DFT results

Zr₃RhAl₃Sn₂ [P-62m]; PET-OMat-S (machine-learned potential) (remark: without LO-TO splitting); highest-frequency Γ mode without LO–TO splitting 328 cm⁻¹